* trigonal Hf2SSe2Te (P3m1), +1.5% uniaxial strain parallel to [11-20]: r²SCAN+D3(BJ) DOS near E_F (about ±0.2 eV) 0.161 states/eV per atom, energy difference ΔE with respect to the unstrained lattice 1.910 meV/atom, axial stress under uniaxial loading (tensile positive) 1.584 GPa
* monoclinic V4Se4BrCl3 (Cm): r²SCAN+D3(BJ) (remark: doubtful) direction-averaged hole mass m_h (harmonic mean) 1.323 mₑ
* rhombohedral InLaSe2 (R-3m): PBEsol formation energy -1.3 eV/atom
* tetragonal Ta2BaK2O7 (I4/mmm): MACE-MPA-0 (machine-learned potential) Voigt–Reuss–Hill shear modulus 54.42 GPa, VRH Young's modulus 137.4 GPa, elastic constant C11 246.6 GPa, elastic constant C12 50.65 GPa, elastic constant C13 48.35 GPa, elastic constant C33 124.6 GPa